| formula | symmetry | system | method | remark | result |
|---|---|---|---|---|---|
| Ba2Si | Pnma | - | HSE06 + spin-orbit coupling | - | S_undoped(300 K) with DOS scattering -299 uV/K; S_undoped(600 K) with DOS scattering -154 uV/K; S_undoped(900 K) with DOS scattering -128 uV/K |
| Sr2GeO4 | Pna21 | - | r2SCAN | signs depend on the cell's orientation | r33^el 0.01 pm/V; r13^el -0.05 pm/V; r42^el 0.02 pm/V; r23^el 0.02 pm/V; r51^el -0.05 pm/V |
| α-GaO2H | Pnma | - | r2SCAN | - | heat capacity per unit mass at constant volume and 298 K 0.572 kJ/(kg K) |
| BaSb2Xe5F22 | Fmmm | holes | r²SCAN + spin-orbit coupling | The holes are so heavy that they may hop rather than move in bands, which the calculation assumes | absolute Seebeck coefficient S(T = 900 K) at doping level N = 1e+18 cm⁻³ 709 uV/K; absolute Seebeck coefficient S(T = 900 K) at doping level N = 1e+19 cm⁻³ 511 uV/K; absolute Seebeck coefficient S(T = 900 K) at doping level N = 1e+20 cm⁻³ 311 uV/K; absolute Seebeck coefficient S(T = 900 K) at doping level N = 1e+21 cm⁻³ 94 uV/K |
| Hf5Ge4 | Pnma | 300 K | r2SCAN | metallic, and in good metals electrons carry most of the heat; the lattice part leaves out scattering by electrons, so may be too high | lattice contribution to the thermal conductivity parallel to a 3.6 W/mK; κL,b 3.4 W/mK; κ_lat (c axis) 3.4 W/mK |
| UNa2F8 | I4/mmm | - | r2SCAN | - | average volume per atom 14 Å^3/atom |
| AuS | C2/m | 600 K | r²SCAN+rVV10 | - | lattice component of thermal conductivity (κl) 3.9 W/mK; κL (isotopically pure) 3.9 W/mK; lattice thermal conductivity of a polycrystal with 100 nm grains 3.2 W/mK; lattice contribution to the thermal diffusivity 2.0 mm²/s; isochoric volumetric heat capacity 1.91 MJ/(m³ K); anharmonic phonon line width in % of frequency (heat-capacity-weighted average) 3.3 |
| perovskite CaCsH3 | Pm-3m | 300 K | r2SCAN | - | median mean free path (MFP) of heat-conducting phonons 27 nm; thermal-conductivity-weighted median phonon group velocity 2.5 km s⁻¹; κ-weighted median phonon relaxation time 9.7 ps |
| L12 ZrIr3 | Pm-3m | - | r2SCAN | without LO-TO splitting | highest-frequency Γ mode without LO–TO splitting 206 cm^-1 |
| ABW-type LiZnPO4·H2O | - | electrons | HSE06 + spin-orbit coupling | - | peak thermoelectric power factor per relaxation time at room temperature 3.0 ×10¹⁰ W/(m K² s); peak thermoelectric power factor per relaxation time at 600 K 8.4 ×10¹⁰ W/(m K² s); peak thermoelectric power factor per relaxation time at 900 K 16 ×10¹⁰ W/(m K² s) |
| RbVO2(SeO4)·3H2O | P21 | holes | HSE06 + spin-orbit coupling | The holes are so heavy that they may hop rather than move in bands, which the calculation assumes | absolute Seebeck coefficient S(T = 300 K) at doping level N = 1e+18 cm⁻³ 759 uV/K; absolute Seebeck coefficient S(T = 300 K) at doping level N = 1e+19 cm⁻³ 561 uV/K; absolute Seebeck coefficient S(T = 300 K) at doping level N = 1e+20 cm⁻³ 362 uV/K; absolute Seebeck coefficient S(T = 300 K) at doping level N = 1e+21 cm⁻³ 158 uV/K |
| Bi4SnS7 | P-3m1 | electrons | HSE06 + spin-orbit coupling | - | absolute Seebeck coefficient S(T = 300 K) at doping level N = 1e+18 cm⁻³ -352 uV/K; absolute Seebeck coefficient S(T = 300 K) at doping level N = 1e+19 cm⁻³ -162 uV/K; absolute Seebeck coefficient S(T = 300 K) at doping level N = 1e+20 cm⁻³ -46 uV/K |